{"compound": "SrLaIr2Ga2", "space_group": "P-3m1", "system": "(11-20) surface, 6.4 Å film", "method": "r²SCAN+rVV10+SOC", "remark": "doubtful: it includes the strain energy of another functional's geometry", "surface energy γ [J m-2]": 1.41}